According to r2SCAN, TiNb5C4 (C2/m) has an electronic density of states at the Fermi level N(EF) of 0.38 per eV per atom. According to r2SCAN, tetragonal ScMgCo4B4 (P4/mmm) has an electronic density of states at the Fermi level N(EF) of 0.45 per eV per atom. According to r2SCAN+rVV10, monoclinic Y4PtTe2S (P2/m) has an electronic density of states at the Fermi level N(EF) of 0.49 per eV per atom. According to r2SCAN, monoclinic MgScTa2N4 (P2/m) has an electronic density of states at the Fermi level N(EF) of 0.31 per eV per atom. According to r2SCAN, monoclinic WNi2Pt6 (C2/m) has an electronic density of states at the Fermi level N(EF) of 0.82 per eV per atom. According to r2SCAN, LaNi6Ga6 (Immm) has an electronic density of states at the Fermi level N(EF) of 0.53 per eV per atom. According to r2SCAN, tetragonal La9In2Al (P4/mmm) has an electronic density of states at the Fermi level N(EF) of 1.30 per eV per atom. At the r2SCAN level, Ca3Pd2Ag2 (Cmmm) shows an electronic density of states at the Fermi level N(EF) of 0.42 per eV per atom.